Calculated properties

We ran HSE06 on Cr_{Hf} in monoclinic hafnium oxide [No. 14] (total spin moment of 3 μB in the -1 charge state and 4 μB in the -2 charge state) (remark: one vibration describes it poorly; the host also self-traps holes; such barriers missed their lab check, and real ones can be far lower) and found that its activation barrier for capture of a hole at charge -2, Marcus model is 1.15 eV.

When the gas-phase dissociation Ir(acac)(CO)⁺ → Ir(acac)⁺ + CO (acac: acetylacetonato) is calculated with ωB97M-V//ωB97X-D3(BJ) (remark: not checked against measurements; far from the other functionals), the dissociation energy at 0 K is 2.30 eV.

When Al on Si's site next to Si on N's site in beta-Si3N4 [P63/m] (charge +4, Cs symmetry, local vibrational mode: the 2nd highest of 3, mostly of atoms other than the defect's Al, in a phonon gap) is calculated with HSE06 at r²SCAN's lattice (remark: its lab check passed, but had no case like this), the harmonic wavenumber is 786 cm^-1.

We ran HSE06 on r²SCAN geometries on an O atom (bonded to 3 In and 1 Ga; 2.89 Å from the defect) at interstitial H (charge -1; as a hydroxyl; nearest metals Zn at 2.5 Å, Ga at 2.6 Å, Ga at 2.6 Å, Zn at 2.7 Å and In at 3.0 Å) in InGaZnO4 (amorphous) (remark: such values missed their lab check; a learned potential made the glass; it may ionize in a larger cell; metals trap two of the electrons, and in HSE06 such forms are almost never as stable as charge +1; includes a lasting rearrangement of the glass) and found that its C_Q(¹⁷O) is -2.31 MHz.

When the reaction Si(SiH3)4(g) → Si(SiH3)3* + SiH3* (dissociative adsorption) at two neighbouring rebonded atoms at a step's foot (bare Si and bare Si) on otherwise H-covered Si(001)-2×1 with rebonded SB steps (4.73 nm² cell) is calculated with RPBE//r²SCAN+rVV10 (remark: not checked against measurements), the ΔE_ads before reaction (negative if bound) is 0.42 eV and the E(product) − E(separated reactants) is -1.50 eV.

We ran CCSD(T)//PBE0-D3(BJ) on the gas-phase reaction Zn(nPr)Cl → ZnHCl + propene (remark: not checked against measurements) and found that its H_TS − H_reactants at 298 K, single step is 204.0 kJ mol⁻¹.

We ran RPBE on rescaled r²SCAN geometries on a free-standing (110) slab, 0.57 nm thick, of CuAl2 (copper dialuminide) [No. 140] (5-layer slab, Al-terminated on both sides, outermost Al–Al interlayer spacing 1.35 Å before relaxation, ordered N adlayer on the top surface at 4.9 atoms/nm², transport along [1-1-1] at 300 K) (remark: not checked against measurements) and found that its conductance per unit width in the ballistic limit (Fermi energy shifted by -0.2 eV) is 3.00 G₀/nm, its conductance per unit width in the ballistic limit (Fermi energy shifted by -0.1 eV) is 4.61 G₀/nm, its conductance per unit width in the ballistic limit (Fermi energy shifted by +0.1 eV) is 5.39 G₀/nm and its conductance per unit width in the ballistic limit (Fermi energy shifted by +0.2 eV) is 4.30 G₀/nm.

When the reaction Ru(C6H6)(tmm)* → Ru(C6H6)* + tmm* on Ru(0001) (tmm: trimethylenemethane) is calculated with optB88-vdW//rev-vdW-DF2 (remark: this method puts whole depositions too far uphill), the reaction energy with each species adsorbed separately is -2.84 eV.

When the MoH(CO)4⁺ + CO + 2e⁻ channel in electron ionization of gas-phase MoH(CO)5 is calculated with ωB97M-V//ωB97X-D3(BJ) (remark: not checked against measurements; far from the other functionals), the thermochemical reaction threshold ΔE(0 K) is 8.56 eV.

When an O vacancy near the SiO2/4H-SiC(11-20) interface (4.9 Å into the amorphous SiO2 from interface 1, at a site bonded to 2 Si, Fermi level at the VBM of 4H-SiC, against O2 molecules) is calculated with HISS (remark: one site in one model; not checked against measurements), the E_form(q = +1) is 4.77 eV and the E_form(q = 0) is 5.92 eV.

We ran HISS on interstitially incorporated H close to where the Al2O3 film meets the 4H-SiC(0001) substrate (2.5 Å into the 4H-SiC from interface 1, the Si face, (0001), of 4H-SiC against Al2O3, bonded to 1 C + 1 Si at charge +1, bonded to 3 Si at charge -1) (remark: one site in one model; a metastable level in HSE06; the same calculation in HSE06 missed its lab check) and found that its thermodynamic transition level ε(0/-1) relative to the 4H-SiC valence band maximum is 1.59 eV.

We ran harmonic transition-state theory on optB88-vdW//rev-vdW-DF2 on the reaction SiH3CH3* → SiH2CH3* + H* on Si-terminated TaSi2(10-12) (remark: the same calculation in rev-vdW-DF2 missed its lab check on barriers; a reactant or product has no intact minimum) and found that its log10 k_b (s⁻¹ per site, unit coverages) at 300 °C is 8.2.